formula & system & theory & C 2p contribution to the orbital from which the electron is removed in vertical ionisation [%] & RMS radius of the orbital vacated by vertical ionization [Å] \\
\hline
gaseous Zn(allyl)2 & name: bis(allyl)zinc & ωB97M-V//ωB97X-D3(BJ) & 92 & 2.8 \\